Compound, Case, Method, Remark, Shortest bond from adsorbate P to surface Co [Å]
PCl3(ads) on clean Co(0001), "coverage 1.19 per nm², intact", vdW-DF2, "at best metastable, as a reacted form is lower in r2SCAN+rVV10", 2.15